## zircon (ZrSiO₄), fluorine-hydrogen pair (F_O–Hᵢ), charge 0, C1 symmetry
PBEsol at r2SCAN's lattice results
H–Si bond length at the defect: 1.483 Å
F–H bond length at the defect: 2.050 Å